{"formula": "a-InGaZnO₄ obtained at a quenching rate of 3 K ps⁻¹", "case": "O atom (bonded to 2 In and 1 Zn; 2.77 Å from the defect) at an O vacancy (charge +2; the missing O was bonded to 2 In and 1 Ga; nearest metals In at 2.5 Å, In at 2.6 Å, Ga at 2.6 Å, Ga at 3.2 Å and Zn at 3.2 Å)", "xc": "HSE06 on r²SCAN geometries", "remark": "such values missed their lab check; a learned potential made the glass", "quadrupole coupling C_Q of ¹⁷O [MHz]": 5.33}